According to HSE06 with spin-orbit coupling, LaBiWO6 in Pc has a uniaxial spin fraction at the CB edge (HSE06) of 100 %, a spin splitting at the bottom of the conduction band with the HSE06 hybrid functional of 154 meV, a HSE06 band gap including spin-orbit coupling of 3.16 eV, a uniaxial share of the spin texture around the valence band maximum, calculated with HSE06 of 100 %, a HSE06 spin-splitting energy ΔE at the VBM of 22 meV and a HSE06 conduction-band-edge Rashba constant of 0.65 eV Å.

At the r²SCAN level, yttrium dodecaboride (YB12) in Fm-3m shows a magnetic moment per atom of 0.00 Bohr magnetons per atom.

At the r²SCAN+rVV10 level, PbHClF2 in P2_1/m shows a formation energy of -1.92 eV per atom.

According to r²SCAN, on the structure from r²SCAN, of the electrons alone, at long wavelengths, Zn19Si9O36(SO4) in P1 has an index of refraction computed with r²SCAN of 1.780 and a r²SCAN-calculated refractive index anisotropy Δn of 0.019.

According to r²SCAN, Sc4Re5Al3 in P-6m2 has a theoretical density of 9.46 g cm⁻³, an E_hull (compound itself excluded from the hull) of 15 meV/atom, a cohesive energy E_c of 5.83 eV per atom and an electronic DOS g(E_F) of 0.49 per eV per atom.

According to r²SCAN, YB2C in Pmma has a magnetic moment per atom of 0.00 Bohr magnetons per atom.

At the r²SCAN level, CrSiAs in C2/m (remark: the magnetic order is undecided) shows a magnetic moment per atom of 0.17 Bohr magnetons per atom.

According to r²SCAN, NaLuTi2O6 in Pmn2_1 has a theoretical density of 6.01 g cm⁻³, an E_hull (compound itself excluded from the hull) of 1 meV/atom and a cohesive energy E_c of 6.48 eV per atom.

According to GGA-PBEsol, niobium monoselenide (NbSe) in P-6m2 has a calculated E_g of 0.00 eV.

At the r²SCAN, of the electrons alone, at long wavelengths level, Rb2SrTa2O7 in I4/mmm shows an index of refraction of 1.969 and a double refraction of 0.106.

At the isotropic Eliashberg theory in PBEsol level, YAu2Cd in Fm-3m shows a superconducting T_c within the isotropic approximation to Eliashberg theory of 1.9 K.

According to r²SCAN, ScSbO4 in P2/c has a static dielectric constant of 14.3.

According to r²SCAN, of the electrons alone, at long wavelengths, Mg6SbPN2 in I4/mmm has an index of refraction of 2.999 and a double refraction of 0.012.

At the r²SCAN level, CuAuSe4 in P2_1/m shows a theoretical density of 7.06 g cm⁻³, an E_hull (compound itself excluded from the hull) of -6 meV/atom and a cohesive energy E_c of 3.02 eV per atom.

According to r²SCAN+rVV10, anti-K2NiF4-type Sr4Sb2O has a calculated E_g of 1.29 eV.

According to HSE, ThOCl2 in P2_1/m has a calculated E_g of 5.58 eV.

According to r²SCAN, Sb2O2Te in Fmm2 has a theoretical density of 5.85 g cm⁻³ and a cohesive energy E_c of 3.48 eV per atom.

According to r²SCAN, Sr3As11P3 in P2_1 has a clamped-ion dielectric permittivity ε(∞) of 9.98.

According to r²SCAN, SrPdZn2 in Cmcm has a photon-energy span of the hyperbolic band of 0.00 eV, a CIELAB chroma C*_ab of 13, a color coordinate L* of 85, a color coordinate a* of -3, a yellowness (b*) of 12 and a minimum plasma frequency over polarization directions of 3.39 eV.

At the rev-vdW-DF2 level, ZrGeTe4 in Cmc2_1 shows a theoretical density of 6.31 g cm⁻³.

According to r²SCAN, Mo4Ni3Al5B4 in Pmm2 has a theoretical density of 6.64 g cm⁻³, an E_hull (compound itself excluded from the hull) of 57 meV/atom, a cohesive energy E_c of 5.47 eV per atom and an electronic DOS g(E_F) of 0.32 per eV per atom.

According to r²SCAN+rVV10, BaGe6 in Cmcm has a theoretical density of 5.98 g cm⁻³, an E_hull (compound itself excluded from the hull) of 69 meV/atom, a cohesive energy E_c of 4.01 eV per atom and an electronic DOS g(E_F) of 0.31 per eV per atom.

At the r²SCAN with independent particles and HSE06's gap, at 589 nm level, KVMoO6 in Cc (gap: HSE06, wavelength: 589, thickness: 500) shows a refractive index n at 589 nm (below the direct band gap) of 2.26 and a Δn at 589 nm (for hν < direct E_g) of 0.228.

According to r²SCAN, CaCd2As2 in P-3m1 has an electron effective mass of 0.10 m_e.